Simulation summary

According to TASK, VBi2AsO8 (#82) has an electron band mass of 2.39 m_e.

According to DFT (r2SCAN), Zr4FePdP2 (Pm) has a density of states N(E) averaged over approximately E_F ± 0.2 eV of 0.801 states/eV per atom.